Computed values

* magnesium oxide (MgO) [Fm-3m], B diffusing interstitially, path: the lowest for long-range travel, charge +3: r²SCAN (remark: not checked against measurements) activation energy for migration under hydrostatic strain, volume change -1.5% 2.709 eV, activation energy for migration under hydrostatic strain, volume change +1.5% 2.525 eV, lowest migration barrier over all orientations under -2% biaxial strain in the (001) plane 2.531 eV, lowest migration barrier over all orientations under +2% biaxial strain in the (001) plane 2.090 eV, diffusion barrier for the most favourable orientation under uniaxial [110] loading, strain -1% 2.600 eV, diffusion barrier for the most favourable orientation under uniaxial [110] loading, strain +1% 2.400 eV
* diamond cubic Si [Fd-3m], migration of the As_{Si}–V_{Si} pair, path: the lowest for long-range travel, charge 0: r²SCAN (remark: a rival form or path lies close; this method missed its lab check) activation energy for migration under hydrostatic strain, volume change -1.5% 1.053 eV, activation energy for migration under hydrostatic strain, volume change +1.5% 1.240 eV, lowest migration barrier over all orientations under -2% biaxial strain in the (001) plane 1.130 eV, lowest migration barrier over all orientations under +2% biaxial strain in the (001) plane 1.351 eV, diffusion barrier for the most favourable orientation under uniaxial [110] loading, strain -1% 1.181 eV, diffusion barrier for the most favourable orientation under uniaxial [110] loading, strain +1% 1.135 eV
* fluorite-type CoSi2 [Fm-3m], migration of the Al_{Co}–V_{Co} pair, path: the lowest for long-range travel: GGA-PBEsol (remark: a rival form or path lies close; not checked against measurements) activation energy for migration under hydrostatic strain, volume change -1.5% 2.972 eV, activation energy for migration under hydrostatic strain, volume change +1.5% 2.814 eV, lowest migration barrier over all orientations under -2% biaxial strain in the (001) plane 2.834 eV, lowest migration barrier over all orientations under +2% biaxial strain in the (001) plane 2.699 eV, diffusion barrier for the most favourable orientation under uniaxial [100] loading, strain -1% 2.876 eV, diffusion barrier for the most favourable orientation under uniaxial [100] loading, strain +1% 2.846 eV
* 4H-CSi [P63mc], migration of the B_{Si}–V_{Si} pair, path: the lowest for long-range travel within one plane, charge -2: r²SCAN (remark: a rival form or path lies close; the pair may not be bound; the supercell may bias an open shell's anisotropy; not checked against measurements) activation energy for migration under hydrostatic strain, volume change -1.5% 3.451 eV, activation energy for migration under hydrostatic strain, volume change +1.5% 3.464 eV, migration energy at -2% biaxial strain in the (001) plane 3.316 eV, migration energy at +2% biaxial strain in the (001) plane 3.548 eV, diffusion barrier for the most favourable orientation under uniaxial [100] loading, strain -1% 3.354 eV, diffusion barrier for the most favourable orientation under uniaxial [100] loading, strain +1% 3.452 eV